Simulation summary

| Crystal | Space group | Case | Functional | Result |
|---|---|---|---|---|
| C15 V2Ta | Fd-3m | +1.6% biaxial strain in the (111) plane, other dimensions held | PBEsol | lowest optical phonon at the zone centre (negative if imaginary) 146.2 cm⁻¹ |
| SrHfO3 | R-3 | +2% biaxial strain in the (0001) plane, other dimensions held | r2SCAN | lowest optical phonon at the zone centre (negative if imaginary) 109.0 cm⁻¹; mean electronic relative permittivity 3.616; long-wavelength refractive index (mean over directions) 1.902; birefringence (extraordinary less ordinary index) -0.103 |